rutile-phase TiO2(110), bare, recoil ejection of Ti from the surface, single trajectory, Ti bonded to 5 O atoms of the slab and 1.44 Å lower than the highest atom, given 27.24 eV of kinetic energy along the outward normal, 1.15 nm² supercell, T = 0 K
functional: r2SCAN molecular dynamics
net upward shift of the titanium atom 5.21 fs into the trajectory: 0.54 angstrom
net upward shift of the titanium atom 10.64 fs into the trajectory: 1.08 angstrom
net upward shift of the titanium atom 15.49 fs into the trajectory: 1.52 angstrom
net upward shift of the titanium atom 22.06 fs into the trajectory: 2.06 angstrom
net upward shift of the titanium atom 28.35 fs into the trajectory: 2.50 angstrom
net upward shift of the titanium atom 36.95 fs into the trajectory: 3.03 angstrom